Calculated properties

| Compound | Theory | Remark | Result |
|---|---|---|---|
| Fe0.8Si0.08B0.12 metallic glass | DFT (r2SCAN) | a learned potential made the glass | harmonic heat capacity (500 K) 0.491 J/(g K); harmonic heat capacity (600 K) 0.498 J/(g K) |
| a-HfSiLaOxNy (Hf:Si:La = 52:32:16, O:N = 80:20) | r2SCAN+rVV10 | a learned potential made the glass | harmonic heat capacity (100 K) 0.137 J/(g K); harmonic heat capacity (150 K) 0.200 J/(g K); harmonic heat capacity (200 K) 0.251 J/(g K); harmonic heat capacity (250 K) 0.291 J/(g K); harmonic heat capacity (300 K) 0.322 J/(g K); harmonic heat capacity (400 K) 0.364 J/(g K) |
| amorphous Nb38Ti28W18Zr16 oxide | r2SCAN+rVV10 | a learned potential made the glass | harmonic heat capacity (500 K) 0.549 J/(g K); harmonic heat capacity (600 K) 0.570 J/(g K) |
| amorphous Si10Se90 | r2SCAN+rVV10 | a learned potential made the glass | mean Born charge (Se) -0.25 e; mean Born charge (Si) 2.27 e |